With r2SCAN+rVV10, we obtain for a surface Al atom (bonded to 5 O; 1.5 Å below the adsorbate-free surface's top heavy atom; one of 2 alike) beside the adsorbed product of the step HfCl3* → HfCl2* + Cl* (earlier: HfCl4 dissociates at its bond to Cl) on Al2O3(0001) (α phase, clean surface) (adsorbed at an areal density of 0.73/nm²) (remark: the product may have lower forms) a shortest Al-O bond distance of 1.78 Å and a largest bond length d(Al–O) of 1.90 Å.